When the dissociation step *RuO(OH) → *RuO + *OH on the (10$\bar{1}$1) facet of Ru is calculated with harmonic transition-state theory on r²SCAN+rVV10//rev-vdW-DF2 (remark: the same calculation in rev-vdW-DF2 missed its lab check on barriers), the log10 of the forward rate constant in s⁻¹ at 200 °C is 6.2, the log10 of the forward rate constant in s⁻¹ at 300 °C is 7.4, the log10 of the forward rate constant in s⁻¹ at 400 °C is 8.3 and the base-10 logarithm of the per-site reverse rate constant in s⁻¹ at 300 °C and unit coverages is 7.8. We ran harmonic transition-state theory on RPBE//rev-vdW-DF2 on the reaction H2* → 2 H* on Mo(321) (remark: it probably has a faster way to split) and found that its log10 of the forward rate constant in s⁻¹ at 200 °C is 13.0, its log10 of the forward rate constant in s⁻¹ at 300 °C is 13.1, its log10 of the forward rate constant in s⁻¹ at 400 °C is 13.1, its base-10 logarithm of the per-site reverse rate constant in s⁻¹ at 300 °C and unit coverages is 3.7 and its log10 of the reactive sticking probability at 300 °C is -0.1.